{"formula": "Sc5Si4", "sg": "#64", "xc": "DFT-r2SCAN", "theoretical density [g cm⁻³]": 3.22, "energy relative to competing phases [meV/atom]": 45, "cohesive energy [eV/atom]": 5.11, "N(EF) [per eV per atom]": 0.41}
{"formula": "Ga2MgTe4", "sg": "#82", "xc": "strained cells' levels (r2SCAN, without spin-orbit coupling)", "hole deformation potential Ξh [eV]": 1.2}
{"formula": "VSe5", "sg": "#63", "xc": "r2SCAN+rVV10", "largest local moment [μ_B]": 1.22, "μ_0M_s [T]": 0.00, "absolute DOS spin polarization at EF [%]": 0.00, "energy change from FM to the most stable non-FM ordering [meV per magnetic atom]": -9}
{"formula": "Ag3Rb3P2", "sg": "#166", "xc": "DFT-r2SCAN", "total magnetic moment per atom [μ_B/atom]": 0.0}
{"formula": "HgAg2SiS4", "sg": "#33", "xc": "DFT-r2SCAN", "E_f [eV/atom]": -0.4}
{"formula": "(110) Ta3Nd2Si4 surface", "sg": "#14", "xc": "DFT-r2SCAN", "specific surface energy [J m-2]": 1.8}
{"formula": "AlW2B2", "sg": "#127", "xc": "time-dependent r2SCAN", "main peak position of the TDDFT energy-loss function [eV]": 24.4}
{"formula": "Rb2Sn2O3", "sg": "R-3m", "xc": "phonons at Γ and the response to a field (r2SCAN+rVV10)", "ε_static as supplied to AMSET": 8.7, "effective polar phonon energy [meV]": 38}